Calculated properties

Sr<sub>4</sub>Au<sub>4</sub>BiSb (space group P4/m, no. 83) | HSE06 | electronic density of states near the Fermi level (within about 0.4 eV) 0.414 states/eV per atom
NiAs-type TiSe (space group P63/mmc), Sb substituting for Ti, 1 in 18 | OFR2 (remark: doubtful: it includes the strain energy of another functional's geometry) | substitutional energy 4.08 eV
HfZr<sub>2</sub>NbN<sub>4</sub> (space group P4/mmm, no. 123), Bi<sub>Zr</sub> defect, 1 in 8 | HSE06 | substitutional energy 8.42 eV
Pd<sub>2</sub>B (space group Pnnm, no. 58), N<sub>B</sub> defect, 1 in 8 | r2SCAN | substitutional energy 2.27 eV
Pt<sub>2</sub>Ni<sub>4</sub>Al<sub>5</sub>Ga (space group I4mm, no. 107), close pair | MS-PBEl (remark: doubtful: it includes the strain energy of another functional's geometry) | defect pairing energy (negative when pairing is favourable) 0.235 eV
Sc<sub>4</sub>Ge<sub>3</sub> (space group I-43d, no. 220), Sn<sub>Ge</sub> defect, 8.33% Sn | SCAN+rVV10 | electronic density of states near the Fermi level (within about 0.4 eV) 0.485 states/eV per atom
Hf2Ga5 (space group P4/mbm), (100) surface, 4.7 Å film | PBEsol | electronic density of states near the Fermi level (within about 0.2 eV) 0.920 states/eV per atom
BaBiS<sub>2</sub>F (space group P4/nmm, no. 129) | r2SCAN | mean atomic volume 24.9 A^3/atom
(11-20)-oriented Ta<sub>3</sub>MoGa<sub>2</sub>C<sub>2</sub> surface (space group P3m1, no. 156), 7.7 Å film | r2SCAN+SOC | calculated E<sub>gap</sub> 0.00 eV
Ti<sub>7</sub>Sn<sub>4</sub> (space group R-3m, no. 166) | PBEsol | calculated E<sub>gap</sub> 0.00 eV
(110)-oriented AuAgIn surface (space group I4mm, no. 107), 12.6 Å film | MVS | electronic density of states near the Fermi level (within about 0.2 eV) 0.315 states/eV per atom
TaMoSi<sub>2</sub>C<sub>4</sub> (space group P3m1, no. 156) | PBEsol | ΔE<sub>f</sub> 0.11 eV atom⁻¹
RbLiCrO<sub>4</sub> (space group P6<sub>3</sub>, no. 173), Pt<sub>Li</sub> defect, 1 in 6 | r2SCAN+rVV10 | calculated max. energy gap near E<sub>F</sub> 0.964 eV | calculated energy of the lowest unoccupied state relative to the highest occupied state 0.964 eV
cubic double perovskite Sr<sub>2</sub>AlNbO<sub>6</sub>, Zr<sub>Nb</sub> defect, 1 in 4 | r2SCAN (remark: doubtful) | substitutional energy 0.89 eV
Y<sub>5</sub>RuCu<sub>4</sub>, (110) thin film, about 7 Å thick, with Ag for the outermost Cu | r2SCAN | electronic density of states near the Fermi level (within about 0.2 eV) 0.785 states/eV per atom
HfZrTiS6 (space group Cm), sheet, 1 layer | HSE06+D3 | calculated E<sub>gap</sub> 1.49 eV
TaCuGa<sub>2</sub> (space group P4/mmm, no. 123), Hf<sub>Ta</sub> defect, 1 in 8 | PET-MAD-S 1.6 (machine-learned potential) | substitutional energy -0.87 eV
Sr<sub>3</sub>Ga<sub>2</sub>O<sub>6</sub> (space group I4/mmm, no. 139) | r2SCAN | mean atomic volume 13.7 A^3/atom
Si<sub>8</sub>C<sub>7</sub>Ge (space group Amm2, no. 38) | r2SCAN | a-axis length 6.385 Å | b-axis lattice constant 6.373 Å | unit cell dimension c 8.983 Å
Sr<sub>2</sub>CaLaIr (space group P4/mmm, no. 123), V<sub>Sr</sub><sup>0</sup> defect, 30-atom cell | MS-PBEl | electronic density of states near the Fermi level (within about 0.4 eV) 0.876 states/eV per atom
Li<sub>2</sub>AgPSe<sub>4</sub> (space group I-42m, no. 121) | rMGGAC | harmonic mean of the directional hole effective masses 1.054 m0 | median of the energy distribution of optical transitions 6.446 eV
YScCS (space group R3m, no. 160), Pb<sub>Y</sub> defect, 1 in 13 | r2SCAN | substitutional energy 4.56 eV
Ti<sub>4</sub>InGeN<sub>2</sub> (space group P-6m2, no. 187), C<sub>N</sub> defect, 1 in 8 | LDA (remark: doubtful: it includes the strain energy of another functional's geometry) | substitutional energy 2.27 eV
LiTl<sub>2</sub>TiCl<sub>6</sub> (space group P-3m1, no. 164) | LDA | magnetization M 0.10 μB per atom
IrPt3 (space group Pm-3m) | r2SCAN | a-axis length 3.915 Å | ρ<sub>calc</sub> 21.51 g/cm^3 | average nearest-neighbor distance 2.769 Å | min. internuclear distance 2.769 Å
La<sub>4</sub>GeAs<sub>2</sub> (space group I-42d, no. 122), Si<sub>Ge</sub> defect, 1 in 4 | r2SCAN+rVV10 | electronic density of states near the Fermi level (within about 0.4 eV) 0.789 states/eV per atom
SrAgCu<sub>2</sub>Sb<sub>2</sub> (space group P-3m1, no. 164) | HSE06 (remark: doubtful: it includes the strain energy of another functional's geometry) | ΔE<sub>f</sub> -0.39 eV atom⁻¹
(110)-oriented AgIn<sub>4</sub> surface (space group I4/mmm, no. 139), 7.0 Å film | WC (remark: doubtful) | electronic density of states near the Fermi level (within about 0.2 eV) 0.453 states/eV per atom
ZnSi<sub>2</sub>O<sub>5</sub> (space group Cmcm, no. 63) | r2SCAN | ΔE<sub>f</sub> -2.47 eV atom⁻¹
In6P5As (space group P-4m2), S substituting for P (site 2 of 3), 1 in 10 | r2SCAN+SOC (remark: doubtful: it includes the strain energy of another functional's geometry) | substitutional energy 0.31 eV
HfNiSi (space group R-3m, no. 166) | PBEsol | mean atomic volume 16.0 A^3/atom
(110)-oriented SrScCuTe<sub>3</sub> surface (space group Cmcm, no. 63), 12.1 Å film | PBEsol | surface energy 0.55 J/m2